Computed values

Calculations on a Hf atom (in C4H11HfN2; bonded to 2 N and C, and to 2 O of the surface) of the adsorbed product of the step O-Hf(NMe2)3* → O-Hf(NMe2)(NMeCH2)* + HNMe2 (earlier: Hf(NMe2)4 binds at O-H and loses NMe2 as HNMe2) on hydroxylated monoclinic HfO2(-111), with 2.3 terminal OH and 2.3 bridging OH per nm² (coverage 0.76 per nm²) with r2SCAN+rVV10 (remark: the product may have lower forms) yield a smallest bonded Hf–N distance of 2.15 Å, a longest Hf–N bond length of 2.16 Å, a length of the Hf–C bond of 2.22 Å, a minimum Hf–O bond distance to the substrate of 1.92 Å, a distance from Hf to the farthest surface O atom bonded to it of 2.05 Å and a height relative to the topmost heavy atom of the surface before adsorption of 0.7 Å.
Calculations on an adlayer of OH on Cu(111) (0.9 nm² cell) with r2SCAN+rVV10//rev-vdW-DF2 yield an adlayer formation energy per adsorbate at 1.1/nm², with gaseous H$_{2}$O and H$_{2}$ as reference states of -0.37 eV, an adlayer formation energy per adsorbate at 4.4/nm², with gaseous H$_{2}$O and H$_{2}$ as reference states of -0.26 eV, an adlayer formation energy per adsorbate at 6.7/nm², with gaseous H$_{2}$O and H$_{2}$ as reference states of -0.23 eV, an adlayer formation energy per adsorbate at 8.9/nm², with gaseous H$_{2}$O and H$_{2}$ as reference states of -0.20 eV, an adlayer formation energy per adsorbate at 13.3/nm², with gaseous H$_{2}$O and H$_{2}$ as reference states of 0.08 eV and an adlayer formation energy per adsorbate at 14.4/nm², with gaseous H$_{2}$O and H$_{2}$ as reference states of 0.20 eV.
Calculations on COH* dissociation into OH* and C* on the Ru/Si-terminated (110) surface of CsCl-type RuSi with harmonic transition-state theory on optB88-vdW//rev-vdW-DF2 (remark: the same calculation in rev-vdW-DF2 missed its lab check on barriers; the surface itself rearranges; a lower minimum than the products' lies just after the saddle) yield a log10 of the reverse rate constant in s⁻¹ at 300 °C, per site at unit coverages of 0.8.
With HSE06 on r2SCAN+rVV10 geometries, we obtain for antipolar orthorhombic (Pbca) ZrO2 with La on 3.12% of the cation sites, Gd on 3.12% of the cation sites and compensating vacancies on 1.56% of the O sites (stress-free, one quasi-random Zr30LaGdO63 cell) (remark: not checked against measurements; 4f levels left out) an E$_{HOMO}$ − E$_{HOMO}$(polar Pca2_1 phase), anion-aligned of -0.09 eV and a CBM position referenced to the CBM of the polar Pca21 phase, using anion alignment of 0.11 eV.
With ωB97M-V//ωB97X-D3(BJ), we obtain for the gas-phase ion-pair formation e⁻ + Si(OH)3(OEt) → Si(OH)2(OEt)⁺ + OH⁻ + e⁻ (remark: not checked against measurements) a thermochemical threshold E$_{th}$(0 K) of 10.46 eV.
With HSE06-D3//r2SCAN+rVV10, we obtain for AlCl3 adsorbed on hydroxylated bixbyite In2O3(111) with 3.4 × 10¹⁴ bridging OH per cm² (coverage 0.56 per nm², intact) (remark: not checked against measurements; at best metastable, as a reacted form is lower in r2SCAN+rVV10) an E$_{ads}$ (vs. ½ Al$_{2}$Cl$_{6}$) of -2.71 eV.
Calculations on the gas-phase dissociation InMe2(dmp) → InMe(dmp) + CH3 (dmp: 3-dimethylaminopropyl) with ωB97M-V//ωB97X-D3(BJ) (remark: not checked against measurements) yield a bond dissociation energy at 0 K of 2.86 eV.
Calculations on Cu interstitial migration in rhombohedral LaAlO$_{3}$ (R-3c) (path: the lowest for long-range travel, charge +1) with r²SCAN (remark: rough, as the host's stress is far from linear; a rival form or path lies close; an unconfirmed saddle; not checked against measurements) yield a migration volume ΔV$_{m}$ = ∂E$_{m}$/∂P of 3.8 Å³, a strain derivative of the migration barrier for biaxial strain in the (001) plane (tensile positive) of -42 meV/%, a minimum strain derivative of the migration barrier over orientations, uniaxial stress along [100] (tensile strain positive) of -42 meV/% and an upper limit over orientations of the slope of hopping barrier versus tensile strain, uniaxial loading along [100] of 48 meV/%.